{"compound": "CaMnSi", "space_group": "P4/nmm", "method": "r2SCAN", "net magnetic moment μ [μB/atom]": 0.00}
{"compound": "AlGeTe3", "space_group": "P-31m", "system": "temperature: 300, mass of: Al, mass: 115.0", "method": "Boltzmann equation in r2SCAN+rVV10, with Al's mass set to 115", "average lattice thermal conductivity at 300 K (BTE, r2SCAN) with the atomic mass of one element changed [W m⁻¹ K⁻¹]": 2.87, "lattice thermal conductivity along the most conductive direction at 300 K (BTE, r2SCAN, atomic mass of one element changed) [W m⁻¹ K⁻¹]": 3.84, "lattice thermal conductivity along the least conductive direction at 300 K (BTE, r2SCAN, one element's atomic mass modified) [W m⁻¹ K⁻¹]": 0.92, "κ_lat anisotropy ratio (max/min) at 300 K from the r2SCAN phonon BTE with mass substitution on a single element": 4.15, "κ_lat (avg., isotopically pure, 300 K, r2SCAN-BTE, mass of one element modified) [W m⁻¹ K⁻¹]": 2.90, "mean phonon Γ/ω at 300 K (r2SCAN BTE, atomic mass of one species altered) [%]": 1.85}
{"compound": "ordered Sc0.25Al0.75N", "space_group": "Pmn2_1", "method": "DD-RSH-CAM", "calculated DD-RSH-CAM minimum direct gap minus fundamental gap [eV]": 0.00}
{"compound": "Ba10Bi4O3", "space_group": "I4/mmm", "method": "r2SCAN", "calculated density [g/cc]": 6.38, "cohesive energy Ec [eV atom⁻¹]": 3.92, "electronic density of states at the Fermi level N(EF) [per eV per atom]": 0.45}
{"compound": "DyZn(111) surface", "space_group": "Pm-3m", "method": "r2SCAN", "work function φ [eV]": 3.24}
{"compound": "NdScCl3", "space_group": "C2/m", "method": "r2SCAN", "high-frequency dielectric constant ε∞ (r2SCAN)": 7.47}
{"compound": "SrHgPb", "space_group": "P6_3mc", "method": "r2SCAN+rVV10", "bulk modulus B [GPa]": 42}
{"compound": "spinel Co3Se4", "space_group": "Fd-3m", "method": "Meep, on r2SCAN+rVV10 with the gap of HSE06", "extinction ratio of the wire-grid polariser at a wavelength of 365 nm [dB]": 28.9, "pass-axis transmittance of the wire grid at 365 nm [%]": 65}
{"compound": "Mo2SbAs3O12", "space_group": "Pm", "system": "temperature: 900, bands: hse06, carriers: electrons, doping: 19", "method": "phonons at Γ and the response to a field (r2SCAN)", "AMSET input static dielectric constant ε0": 12.1, "ħω_po [meV]": 73}
{"compound": "ordered Pd3Ga0.5Al0.5", "space_group": "P4/mmm", "method": "Meep, on r2SCAN", "extinction ratio of the wire-grid polariser at a wavelength of 365 nm [dB]": 24.9, "pass-axis transmittance of the wire grid at 365 nm [%]": 68}
{"compound": "PbGa2O4", "space_group": "Ama2", "method": "r2SCAN", "elastic shear modulus [GPa]": 34, "Young's modulus [GPa]": 87}
{"compound": "TiTaC2", "space_group": "P4/mmm", "system": "(110) surface", "method": "r2SCAN", "surface energy γ [J m-2]": 1.68}